First-principles data

Crystal  Case  Functional  Remark  Result
V_O with added N near the a-Al2O3/a-InGaZnO4 interface  2.0 angstroms inside the Al2O3 (amorphous) from interface 1  TASK  one site in one model; the defect moves or rebonds away from this site; includes a wider rearrangement of the stack; an unsure charge correction; the same calculation in HSE06 missed its lab check  (+5/+4) charge transition level above the VBM of amorphous InGaZnO4 0.70 eV; (+4/-1) charge transition level above the VBM of amorphous InGaZnO4 0.86 eV
V_O with added H near the a-SiO2/a-InGaZnO4 interface  3.1 angstroms inside the InGaZnO4 (amorphous) from interface 2  r²SCAN  one site in one model; the glass itself may hold the carrier; the passivant doesn't stay bonded at the defect; an unsure charge correction; its depth differs with its charge; the same calculation in HSE06 missed its lab check  (+3/+1) charge transition level above the VBM of amorphous InGaZnO4 1.39 eV